DFT results

tetragonal Ba4ZnO [P4/nmm]; r2SCAN meta-GGA; volume: 38 Å3/atom
tetragonal AcCo2Si2 [P4/nmm]; r2SCAN meta-GGA; magnetic moment per atom: 0.0 μ_B/atom
triclinic Ca3Zr5O13 [P-1]; r2SCAN meta-GGA; compression modulus: 132 GPa
cubic Ag3GeO4 (210) surface [P-43n]; r2SCAN meta-GGA; surface energy per unit area: 0.7 J/m^2